tetragonal CuNi9Fe2 (space group P4/mmm, #123) | PET-OMat-S (machine-learned potential) | compression modulus 180 GPa